First-principles data

Q: What does HSE06 give for a randomly mixed alloy of GaP1−xNx (x = 0.033) in P63mc?
A: The computed SOC-corrected band gap is 2.06 eV, the computed min. direct gap is 2.09 eV and the computed band gap bowing parameter is 8.25 eV.

Q: What does HSE06 give for the Ti vacancy in Ti2Ir2BiAs in Pm (Wyckoff position 1b at (0.61, 0.5, 0.88))?
A: The (-1/-2) defect level above the top of the valence band is 0.34 eV, the (-1/-2) defect level below the bottom of the conduction band is 0.90 eV, the (-2/-3) defect level above the top of the valence band is 0.35 eV, the (-2/-3) defect level below the bottom of the conduction band is 0.90 eV, the (-3/-4) defect level above the top of the valence band is 0.48 eV and the (-3/-4) defect level below the bottom of the conduction band is 0.76 eV.

Task: estimate the HSE06 result for Ce2SiBr2 in R-3m.
Answer: computed Eg (1L) 0.71 eV

Q: What does r2SCAN give for the (10-12) surface of ScAlTeO6 in P-31c (ending in 2 O over 2 O and AlTe, from the bulk band edges)?
A: The electron affinity is 4.03 eV.

Task: estimate the r²SCAN with HSE06 band edges result for the F vacancy in LiCaTmF6 in P42nm (Wyckoff position 4c at (0.2, 0.2, 0.51)) (remark: further charges may be stable).
Answer: N_unpaired (q = +1) 0.00, N_unpaired (q = 0) 1 and N_unpaired (q = -1) 0.00

Q: What does r²SCAN+rVV10 give for BaScGe in P4/nmm?
A: The spontaneous magnetization is 0.11 T and the spin polarization P at the Fermi energy is 23 %.

Q: What does r2SCAN give for the (10-1) surface of Ag3PO4 in C2/c (ending in half a plane of Ag over O, from the bulk band edges)?
A: The ionization potential is 5.14 eV.

Task: estimate the r2SCAN result for the neutral Mg vacancy in alpha-MgSO4 (Mg-rich).
Answer: ΔEf 10.24 eV

Q: What does r2SCAN give for the B6P(0001) surface in R-3m (terminated by 3 B over P, 3 B and 3 B)?
A: The occupied surface-state energy referenced to the valence band top is 0.87 eV, the empty surface state depth below EC is 0.13 eV and the mean tensile surface stress (τ11 + τ22)/2 is -3.3 N/m.

Q: What does r2SCAN give for the (001) surface of CuMg6ZnO8 in P4/mmm (ending in CuMgO2 over Mg2O2 and, on the other side, ending in Mg2O2 over MgZnO2)?
A: The γ_avg is 1.01 J/m² and the directionally averaged mean tensile surface stress f is 4.7 N/m.

Q: What does r²SCAN with HSE06 band edges give for a N-on-O substitution in alpha-ZnP2O6 (on the 8f position with (x, y, z) = (0.15, 0.49, 0.46)) (remark: further charges may be stable)?
A: The N_unpaired (q = 0) is 1 and the N_unpaired (q = -1) is 0.00.

Task: estimate the r2SCAN result for the SrV4O8(11-2) surface in C2/m (terminated by 2 O over 2 V).
Answer: mean tensile surface stress (τ11 + τ22)/2 0.6 N/m

Q: What does HSE06 give for a Sn-on-Sr antisite in SrSnTeO6 in P312 (remark: further charges may be stable)?
A: The (+2/0) defect level above the top of the valence band is 2.01 eV and the (+2/0) defect level below the bottom of the conduction band is 2.58 eV.

Task: estimate the r²SCAN with HSE06 band edges result for Cd vacancy in Ag2CdSiS4 in Pmn21 (in the growth that favours it most) (remark: further charges may be stable).
Answer: defect formation enthalpy with the Fermi energy at midgap 0.54 eV

Q: What does r2SCAN give for the TiTaC2(10-11) surface in R-3m (terminated by half a layer of Ti over C)?
A: The outward relaxation of surface Ti atoms relative to the slab center is -0.20 Å.

Q: What does r2SCAN give for the Co2TiGa(100) surface in Fm-3m (terminated by half a layer of Co over TiGa)?
A: The outward relaxation of surface Co atoms relative to the slab center is -0.14 Å.